DFT results

compound & case & functional & remark & result \\
\hline
regular O atom (as a self-trapping site) near the interface of amorphous HfO2 on amorphous SiO2 & a-HfO$_2$ side, 0.6 Å from interface 2, local coordination 1 Hf + 1 Si & HSE06 & one site in one model & total spin moment in charge state 0 0.00 μB \\
In vacancy near the Al$_2$O$_3$/As-terminated In$_{0.5}$Ga$_{0.5}$As(001) interface & 8.4 Å into the In$_{0.5}$Ga$_{0.5}$As from interface 2, lower As-terminated (001) In$_{0.5}$Ga$_{0.5}$As surface against Al$_2$O$_3$, 4 As nearest neighbours & HSE06 & one site in one model; the defect moves or rebonds away from this site & total spin moment in charge state 0 1 μB; nearest As–As spacing across the vacancy for q = 0 2.47 angstrom; Hirshfeld spin on the main spin-bearing atom, Ga, q = 0 0.18 μB \\
Si on Ga's site with added H near the interface of SiO2 on the polar faces of GaN & 3.3 Å into the GaN from interface 1, the Ga face, (0001), of GaN against SiO2 & HSE06 & one site in one model & total spin moment in charge state +2 0.00 μB \\
interstitial Na near the interface of SiO2 on Si3N4 & 4.4 Å into the amorphous Si3N4 from interface 2, bonded to 4 N at charge +1, bonded to 4 N at charge -1 & HSE06 & one site in one model & total spin moment in charge state +1 0.00 μB; d$_{min}$ of the Na atom (bond to N, q = +1) 2.302 angstrom; atomic charge of Na in the intrinsic atomic orbital basis, charge state +1 0.81 e \\
interstitial H near the interface of pseudomorphic Si on Si0.75Ge0.25(001) & 4.1 Å into the Si from interface 1, bonded to 2 Si at charge +1, bonded to 1 Si at charge -1 & HSE06 & one site in one model & total spin moment in charge state +1 0.00 μB; d$_{min}$ of the H atom (bond to Si, q = +1) 1.592 angstrom; atomic charge of H in the intrinsic atomic orbital basis, charge state +1 -0.14 e \\
O vacancy with added NH near the interface of SiO2 on Si(001) (model 2) & distance from interface 1 into the amorphous SiO$_2$: 0.2 Å & HSE06 & one site in one model & total spin moment in charge state 0 0.00 μB \\
In on Hf's site near the interface of amorphous HfO2 on amorphous In3GaZn2O8 & 1.2 Å into the amorphous HfO2 from interface 2, at a site bonded to 6 O & HSE06 & one site in one model & total spin moment in charge state 0 1 μB; d$_{min}$ of the In atom (bond to O, q = 0) 2.073 angstrom; atomic charge of In in the intrinsic atomic orbital basis, charge state 0 1.14 e; Hirshfeld spin on the main spin-bearing atom, O, q = 0 0.65 μB \\
V_O–N complex near the a-Al$_2$O$_3$/β-Ga$_2$O$_3$(-201) interface & distance from interface 1 into the amorphous Al$_2$O$_3$: 1.1 Å & HSE06 & one site in one model & total spin moment in charge state +3 0.00 μB; d$_{min}$ of the N atom (bond to O, q = +3) 1.226 angstrom; atomic charge of N in the intrinsic atomic orbital basis, charge state +3 -0.08 e \\
O vacancy near the Al$_2$O$_3$/In-terminated InAs(001) interface & 4.5 Å into the amorphous Al2O3 from interface 2, the lower cation-terminated (001) face of InAs against Al2O3, at a site bonded to 3 Al & HSE06 & one site in one model & total spin moment in charge state 0 0.00 μB; nearest Al–Al spacing across the vacancy for q = 0 2.73 angstrom \\
a Ge dangling bond (backed by three Ge) with added OH near the interface of Al2O3 on Ge(001) & 0.3 Å into the Ge from interface 1, the upper (001) face of Ge against Al2O3 & HSE06 & one site in one model; the passivant also bonds to other atoms & total spin moment in charge state 0 0.00 μB \\
N vacancy with added H near the Si$_3$N$_4$/Si(001) interface & distance from interface 1 into the amorphous Si$_3$N$_4$: 0.3 Å & HSE06 & one site in one model; the defect moves or rebonds away from this site; its depth differs with its charge & total spin moment in charge state 0 0.00 μB; d$_{min}$ of the H atom (bond to Si, q = 0) 1.500 angstrom; atomic charge of H in the intrinsic atomic orbital basis, charge state 0 -0.18 e \\
near-interface V_O–F complex for SiO$_2$ on polar-face 4H-SiC & d = 2.6 Å into a-SiO$_2$ from interface 1, 4H-SiC(0001) Si face / a-SiO$_2$ & HSE06 & one site in one model; the passivant doesn't stay bonded at the defect & total spin moment in charge state -1 0.00 μB; d$_{min}$ of the F atom (bond to Si, q = -1) 1.605 angstrom; atomic charge of F in the intrinsic atomic orbital basis, charge state -1 -0.53 e \\
substitutional Ga on an Hf site near the amorphous HfO$_2$/amorphous InGa$_3$Zn$_2$O$_8$ interface & at a depth of 1.9 Å in amorphous HfO$_2$ from interface 1, 6-fold coordinated by O & HSE06 & one site in one model & total spin moment in charge state -1 0.00 μB; d$_{min}$ of the Ga atom (bond to O, q = -1) 1.902 angstrom; atomic charge of Ga in the intrinsic atomic orbital basis, charge state -1 1.02 e \\
As vacancy near the HfO$_2$/In-terminated InAs(001) interface & interface 1, upper (001) surface of InAs, cation-terminated, adjoining HfO$_2$: site 8.1 Å within InAs, bonded to 4 In & HSE06 & one site in one model & total spin moment in charge state -1 0.00 μB; nearest In–In spacing across the vacancy for q = -1 3.11 angstrom \\
interstitial Ni atom in a-SiOₓ (x = 1.5) & q = +2, average of the lowest-energy sites of the cells & r2SCAN & the glass is a bond-switching model & total spin magnetic moment 1 μB \\
near-interface V_Si decorated with H at the HfSiO$_4$–Si(001) interface & 3.1 Å below the upper HfSiO$_4$/Si(001) interface (interface 1), in the Si & HSE06 & one site in one model; the defect moves or rebonds away from this site; its rebonding leaves an atom further out short of a bond; its depth differs with its charge & total spin moment in charge state +3 0.00 μB; d$_{min}$ of the H atom (bond to Si, q = +3) 1.612 angstrom; atomic charge of H in the intrinsic atomic orbital basis, charge state +3 -0.11 e \\